DFT results

Crystal  Space group  Case  Method  Result
ordered In<sub>0.2</sub>Al<sub>0.8</sub>N  I-4m2, #119  -  hybrid DFT (HSE06)  ΔH<sub>f</sub> -1.13 eV/atom
PbBrI  R-3m, #166  (0001)-plane biaxial strain: -1%  PET-OMAD-S+D3(BJ) (machine-learned potential)  average volume per atom 34.9 A^3/atom